When a Zn atom (bonded to 4 O at 1.86 to 2.05 Å) in amorphous InGaZnO4 of low density (5.24 g/cm³) (defect-free, quenched sample 4) is calculated with HSE06 on r2SCAN geometries (remark: such values missed their lab check; a learned potential made the glass), the ⁶⁷Zn NMR quadrupolar coupling parameter C_Q is -26.6 MHz.